Task: estimate the r²SCAN+D3(BJ)-ATM result for the (100) surface of ZnAlNO in Pca21 (8.2 Å film).
Answer: surface energy 1.9 J/m²

Q: What does mBEEF give for ordered Ba0.5Ca0.5Al2Se2Te2 in C222?
A: The mean electron effective mass is 0.50 electron masses.

Task: estimate the SOGGA result for the YPd6Zn5(010) surface in Cmmm (6.2 Å slab).
Answer: calculated band gap 0.0 eV

Task: estimate the r²SCAN+rVV10 result for a neutral missing Ta atom (v(Ta)) (site 2 of 2) in TiAlTa2C4 in P2/m (32 atoms/cell).
Answer: density of states within about 0.4 eV of the Fermi level 0.214 states/eV per atom

Task: estimate the HSE06 result for Ag substituting for Rh (Ag(Rh)) in BaRh2Zn in R-3m (12.5% Ag doping).
Answer: density of states within about 0.4 eV of the Fermi level 0.337 states/eV per atom

Q: What does HSE12s give for Mg3La4Ge in P4/mmm?
A: The calculated band gap is 0.0 eV.

Task: estimate the HSEsol result for the orthorhombic perovskite CaRuO3(001) surface (10.6 Å slab).
Answer: net magnetic moment 0.4 μB per atom

Q: What does rev-vdW-DF2 give for the VRuCoGa(110) surface in P4mm (8.4 Å slab)?
A: The work function is 4.9 eV.

Q: What does r²SCAN+rVV10 give for the (001) surface of HfFeGe in P4/nmm (12.4 Å film)?
A: The work function is 3.6 eV.

Q: What does mTASK give for the MgHfZrAg(110) surface in P4mm (4.5 Å slab)?
A: The density of states within about 0.2 eV of the Fermi level is 0.545 states/eV per atom.

Task: estimate the PBEsol result for a neutral Ir-on-Y antisite defect (Ir(Y)) in Y2IrNi in P4/mmm (32-atom supercell, referenced to the pure elements).
Answer: formation energy 2.5 eV

Task: estimate the HSEsol result for the CrMoAs2(010) surface in Pmc2_1 (18.7 Å slab) (remark: doubtful: it includes the strain energy of another functional's geometry).
Answer: surface energy 2.6 J/m²